1. a-Si:H with 10 at.% H (H12Si108 model), one NH3 molecule, lowest-energy site in one cell, centered 1.62 Å from the nearest atom of the pristine glass, shortest contact N–Si 1.90 Å: PBE0-D3(BJ) on r2SCAN+rVV10 geometries (remark: not checked against measurements; a learned potential made the glass; bonds of the glass change) solution energy (relative to the free gas, negative if bound) -1.46 eV
2. amorphous InGaZnO4 with a low mass density of 4.75 g cm⁻³, O atom (bonded to 2 Ga and 1 Zn; 2.82 Å from the defect) at interstitial H (charge +1; as a hydroxyl; nearest metals Ga at 2.4 Å, Zn at 2.5 Å, Zn at 2.7 Å, Zn at 2.7 Å and Zn at 3.2 Å): r2SCAN (remark: not checked against measurements; a learned potential made the glass; without the cell's charged background, about 0.2 eV higher per unit of positive charge; with the core hole its sign may differ) initial-state O 1s core-level shift (CLS) from the mean O binding energy in the defect-free film -0.15 eV, initial-state ΔBE(O 1s) vs. the same atom without the defect 0.43 eV
3. hydroxylated monoclinic HfO2(-111) surface (2.3 terminal OH/nm², 2.3 bridging OH/nm²), Cl atom (in Cl4Mo; bonded to Mo, and to Hf of the surface; Cl-Mo 2.50 Å, Cl-surface Hf 2.68 Å; one of 2 alike) of the adsorbed product of the step O-H* + MoCl5 → O-MoCl4* + HCl, 0.76 nm⁻² coverage: HSE06 ΔSCF on r2SCAN+rVV10 geometries (remark: not checked against measurements; the product may have lower forms) chemical shift ΔEb of the chlorine 2p3/2 binding energy relative to chlorine bonded to hydrogen in HCl vapour -3.62 eV
4. carbon-bridged OSG (SiCOH) with bridging CH2:O = 1:3 (model Si32C16O48H32), reaction Si-O + HF → Si-F + H-O of one molecule with one Si-O bond, at the bond giving the lowest saddle point located: PBE0-D3(BJ) on r2SCAN+rVV10 geometries (remark: barely checked against measurements; the glass is a bond-switching model; probably about 0.2 eV too low, to judge by coupled cluster on molecules) Ea (from the molecule's lowest state next to the bond) 0.97 eV
5. zero-bias MIM junction of FE ZrO2(001) (Pca2_1) with Ta(110) on both sides, ferroelectric thickness 8 cation layers, mismatch strain applied to the bcc Ta metal, abrupt junctions, one domain, P referred to centrosymmetric cubic fluorite: TASK on r2SCAN+rVV10 geometries (remark: not checked against measurements) out-of-plane electric field in the film (negative when opposite to the polarization) 1.5 MV/cm
6. orthorhombic TiSi2 in Fddd, point defect Ge_Ti, lattice parameters ordered a < b < c: r2SCAN (remark: not checked against measurements) formation energy relative to the most stable Ge site in the extreme Ti-rich limit, where a native defect has zero formation energy 5.47 eV, formation energy relative to the most stable Ge site in the extreme Si-rich limit, where a native defect has zero formation energy 0.00 eV, relative formation energy of Ge (most stable site = 0) at chemical potentials midway between the two limits 2.73 eV
7. In2O3 in the amorphous phase, In atom (bonded to 6 O; 3.65 Å from the defect) at an O vacancy holding two H (charge 0; as two H on metals; the missing O was bonded to 4 In; nearest metals In at 1.8 Å, In at 2.4 Å, In at 2.5 Å, In at 3.1 Å and In at 3.7 Å): LAK on r2SCAN geometries (remark: such values missed their lab check, which had only other elements; a learned potential made the glass) ¹¹⁵In quadrupole coupling C_Q (eQV_zz/h) 268 MHz
8. acid dissociation [Fe(OH)3(H2O)]⁻ ⇌ [Fe(OH)4]²⁻ + H⁺ in aqueous solution: ωB97M-V/C-PCM//B3LYP-D4 with no outer waters and a literature proton hydration energy (remark: the same calculation in ωB97M-V/SMD missed its lab check) acid dissociation constant (pKa) at 25 °C 20.3
9. single Ir atom on free-standing 1L 1H-MoS2 with one S vacancy in the upper face at ε = +4% (biaxial tension), binding site reached from above the sheet: r2SCAN+rVV10 q_Bader(Ir) -0.39 e, atomic moment of iridium by Hirshfeld analysis 0.58 μ_B, total magnetic moment 1 μ_B, r_min(Ir–Mo) 2.50 Å
10. (In, Ta) co-doped monoclinic Hf0.5Zr0.5O2 (P21/c) with 12.5% In and 12.5% Ta on the cation sites, zero stress, one Hf12Zr12In4Ta4O64 special quasirandom structure (SQS): r2SCAN+rVV10 mean Born charge of indium 3.64 e, mean Born charge of hafnium 5.21 e, mean Born charge of zirconium 5.27 e, mean Born charge of tantalum 6.23 e, mean Born charge of oxygen -2.58 e
11. wurtzite Al0.67Sc0.33N alloyed with B at 16.7% of the cation sites, (0001) film, -1% epitaxial strain, one Al24Sc16B8N48 SQS supercell: r2SCAN (remark: the same calculation in r2SCAN+rVV10 missed its lab check) thickness coupling coefficient kt² 11.1 %
12. gaseous ZnH(OiPr): PBE0-D3(BJ) electric dipole moment 0.97 D, E_HOMO -7.35 eV, calculated E_LUMO − E_HOMO 6.90 eV, zero-point vibrational energy 273.6 kJ mol⁻¹, entropy at 298 K and standard pressure 349 J/(mol K), harmonic wavenumber of the strongest infrared band 1201 1/cm
13. gas-phase dissociative ionization e⁻ + W(SiMe3)F5 → W(SiMe3)F4⁺ + F + 2 e⁻: PBE0-D3(BJ)//ωB97X-D3(BJ) (remark: not checked against measurements; a ground state's spin is unsure) reaction threshold energy from thermochemistry at 0 K 11.84 eV
14. an isolated pair of neutral N and Cd atoms, lowest electronic state found: scalar-relativistic r2SCAN E_HOMO at R = 0.45 Å -5.99 eV, E_HOMO at R = 0.5 Å -5.53 eV, E_HOMO at R = 0.6 Å -5.34 eV, E_HOMO at R = 0.7 Å -5.40 eV, E_HOMO at R = 0.8 Å -5.50 eV, E_HOMO at R = 0.9 Å -5.63 eV
15. splitting of adsorbed SiI into iodine and silicon adatoms on the PtSi(011) face terminated by its silicon layer (axes chosen so that b < a < c): rev-vdW-DF2 (remark: not checked against measurements) ΔE of reaction with adsorbates at infinite separation -0.24 eV
16. gaseous SiF(OMe)2, name: fluorodimethoxosilicon: PBE0-D3(BJ)//ωB97X-D3(BJ) (remark: not checked against measurements) ionization energy without geometry relaxation 8.47 eV, adiabatic ionization energy 6.99 eV, VEA 0.70 eV, electron affinity E(optimized neutral) − E(optimized anion) 1.58 eV, first VDE of the corresponding monoanion 2.43 eV
17. reactant-side complex (gas-phase ligand exchange, MoO2F2 + Al(C2H5)3 → MoO2(C2H5)F + Al(C2H5)2F), multiplicity: singlet: ωB97M-V//ωB97X-D3(BJ) (remark: not checked against measurements) enthalpy relative to the separated reactants at 298 K -55.2 kJ mol⁻¹
18. hexagonal La2O3 in P-3m1, point defect Al_La, charge +1, spin 1/2, about Cs symmetry, nucleus: O with 4 La at 2.38 to 2.44 Å, 2.96 Å from the atom with the most spin, mean of 2 alike: DD-PBE0 on HSE06 geometries ¹⁷O hyperfine coupling (Axx + Ayy + Azz)/3 -2.05 MHz, ¹⁷O axial hyperfine parameter b with A∥ = a + 2b -3.53 MHz, nuclear quadrupole coupling constant of ¹⁷O -0.59 MHz, spin-up minus spin-down electron count in the atom's Voronoi cell 0.018 electrons
19. hydrogenated amorphous carbon (a-C:H, 36 at.% H, C96H54 cell), one Ne atom, at rest in the deepest energy well of a single cell, centered 2.69 Å from the closest atom of the undisturbed matrix, with a closest contact of 2.70 Å between Ne and H: r2SCAN+rVV10 (remark: the glass is a bond-switching model) harmonic vibrational frequency of the guest's highest mode with the glass atoms frozen 50 1/cm, 2nd largest harmonic wavenumber of the guest species with the host immobilized 30 1/cm
20. oxidation of the Si-Si bond in the silicon cluster model Si(SiH3)2(OH)-SiH3 by H2O2 in aqueous solution, 1 further explicit water, etchant at 1 mol/L, multistep oxidation: B3LYP-D4/C-PCM (remark: this method missed its lab check) ΔG at 25 °C from the lower to the upper of the two points defining the ωB97M-V barrier 117.6 kJ mol⁻¹
21. bare α-Al2O3(0001), W atom (bonded to 6 C) of intact adsorbed W(CO)6, coverage 0.73 per nm²: r2SCAN ΔSCF on r2SCAN+rVV10 geometries (remark: its lab check passed, but had no case like this; its calibration, in a metal, may not carry over; less sure, as electrons probably drifted into a level that the hole pulls down; less sure for a transition metal in a compound) tungsten 4f7/2 ionisation energy referred to the adsorbate-free surface's vacuum level after calibration against a single measured line 39.00 eV
22. interstitially incorporated Mo in amorphous Ti35Al15N50, relaxed from the largest voids, site-averaged: RPBE on r2SCAN geometries (remark: the same calculation in r2SCAN missed its lab check; a learned potential made the glass; the electronic state varies in some hops; single hops understate the barrier to diffusion) energy barrier of the most facile single hop 1.85 eV, E_sol at the TS of the minimum-barrier hop (vs. bulk Mo) 3.30 eV
23. gas-phase reaction VOBr3 → VOBr2 + Br: a collision-limit estimate on ωB97M-V//PBE0-D3(BJ) (remark: not checked against measurements; unsure, as CCSD(T) disagrees) log10 of an upper bound on the high-pressure rate constant in s⁻¹ at 200 °C -6.7, log10 of an upper bound on the high-pressure rate constant in s⁻¹ at 300 °C -2.6, log10 of an upper bound on the high-pressure rate constant in s⁻¹ at 400 °C 0.4
24. 4H-SiC, point defect Mo_i, N↑ − N↓ equivalent to 2 μB at q = +2 and 1 μB at q = +1: HSE06 (remark: the spin is unsure) charge-state transition level (+2/+1) referenced to the VBM 0.87 eV, charge-state transition level (+2/+1) under the CBM 2.27 eV